DFT results

Crystal; System; Functional; Remark; BE(Cu 2p3/2) relative to the Fermi edge with single-line experimental calibration [eV]; Cu 2p3/2 BE shift from the substrate signal [eV]; Cu 2p3/2 CLS in the initial-state approximation, relative to the substrate peak [eV]; Final-state contribution to the Cu 2p3/2 core-level shift relative to the substrate peak [eV]
pristine copper (111) substrate; "surface Cu atom (bonded to 9 Cu, and to O of the adsorbate; 0.1 Å above the adsorbate-free surface's top heavy atom) beside intact adsorbed tBuOH, coverage 1.14 × 10¹⁴ cm⁻²"; r2SCAN ΔSCF on r2SCAN+rVV10 geometries; its lab check passed, but had no case like this; 932.43; -0.37; -0.39; 0.02